rev-vdW-DF2//r2SCAN+rVV10 run on clean Al-adatom-reconstructed AlN(0001)-2×2, reaction Zn(C2H5)2(g) → ZnC2H5* + C2H5* (dissociative adsorption; ZnC2H5 goes to the Al adatom and C2H5 to the Al rest atom) at an adatom and the nearest rest atom (bare Al and bare Al), 1.00 nm² surface cell (remark: not checked against measurements) finished: adsorption energy before reaction (negative if bound) = -0.77 eV, reaction energy (from the separated reactants to the product) = -2.06 eV
rev-vdW-DF2//r2SCAN+rVV10 run on clean (111)A surface of GaAs with 2×2 reconstruction, reaction Ga(CH3)3(g) → Ga(CH3)2* + CH3* (dissociative adsorption; Ga(CH3)2 goes to the As atom and CH3 to the Ga atom) at two bonded surface atoms (bare Ga and bare As), surface cell area 1.66 nm² (remark: not checked against measurements) finished: adsorption energy before reaction (negative if bound) = -0.53 eV, reaction energy (from the separated reactants to the product) = -0.89 eV
RPBE//r2SCAN+rVV10 run on wurtzite-phase ZnO(101̄0) carrying 3.0 terminal OH/nm², 3.0 bridging OH/nm² and 3.0 H₂O/nm², reaction O-H* + SiH3(NiPr2) → O-SiH3* + HNiPr2 (first ligand exchange), surface cell area 1.34 nm² (remark: not checked against measurements) finished: adsorption energy before reaction (negative if bound) = 0.38 eV, reaction energy (from the separated reactants to the separated products) = 0.22 eV, reaction energy (from the separated reactants to the separated products, at the best site found) = -0.64 eV, reaction energy (from the separated reactants to the adsorbed products, before desorption) = 0.40 eV, desorption energy of the gaseous product = -0.19 eV
HSE06-D3(BJ)//r2SCAN+rVV10 run on hydroxyl-terminated α-Al₂O₃(0001), 15.3 bridging OH per nm², reaction O-H* + [Cu(iPr-amd)]2 → O-Cu2(iPr-amd)* + HiPr-amd (first ligand exchange; iPr-amd = N,N'-diisopropylacetamidinato), surface cell area 1.37 nm² (remark: not checked against measurements) finished: adsorption energy before reaction (negative if bound) = -1.92 eV, reaction energy (from the separated reactants to the separated products) = -0.20 eV, reaction energy (from the separated reactants to the separated products, at the best site found) = -0.32 eV, reaction energy (from the separated reactants to the adsorbed products, before desorption) = -0.73 eV, desorption energy of the gaseous product = 0.53 eV
HSE06-D3(BJ)//r2SCAN+rVV10 run on fluorinated monoclinic ZrO2(-111), with 18.0 F per nm², ligand transfer F* + Al(C2H5)3 → C2H5* + AlF(C2H5)2, which hands C2H5 to a top Zr atom (originally bonded to 5 F and 3 O), 1.33 nm² cell (remark: not checked against measurements; the starting site has a lower form; the surface is metastable, as it has a lower form) finished: adsorption energy before reaction (negative if bound) = -1.05 eV, reaction energy (from the separated reactants to the separated products) = 0.01 eV, reaction energy (from the separated reactants to the adsorbed products, before desorption) = -1.59 eV, desorption energy of the gaseous product = 1.60 eV
rev-vdW-DF2//r2SCAN+rVV10 run on uncovered Al(111) surface, reaction AlHMe2 → AlMe2* + H* (dissociative adsorption), surface cell area 1.10 nm² (remark: not checked against measurements) finished: adsorption energy before reaction (negative if bound) = -1.11 eV, reaction energy (from the separated reactants to the product) = -0.51 eV
r2SCAN+rVV10 run on uncovered Ni(111) surface, reaction H2 → H* + H* (dissociative adsorption), surface cell area 0.83 nm² (remark: not checked against measurements) finished: adsorption energy before reaction (negative if bound) = -0.34 eV, reaction energy (from the separated reactants to the product) = -1.20 eV
HSE06-D3(BJ)//r2SCAN+rVV10 run on OH-covered a-SiO₂ with 4.1 OH sites per nm², reaction O-H* + Si3H8 → O-SiH2(SiH3)* + SiH4 (first ligand exchange), 1.45 nm² surface cell (remark: not checked against measurements; one patch of a glass that a learned potential made) finished: adsorption energy before reaction (negative if bound) = -0.85 eV, reaction energy (from the separated reactants to the separated products) = -1.12 eV, reaction energy (from the separated reactants to the adsorbed products, before desorption) = -1.31 eV, desorption energy of the gaseous product = 0.20 eV